DFT results

## Zr2HfSSe3Te2 [Cm, No. 8]
rev-vdW-DF2 results
DOS within ~0.4 eV of EF: 0.210 states/eV per atom
mixing energy relative to Hf3SSe3Te2 and Zr3SSe3Te2 in the Cm structure: -3.844 meV per atom

## VNi2P3(110) slab [Pmc21, No. 26], 9.0 Å slab
r²SCAN results
vacuum work function: 5.31 eV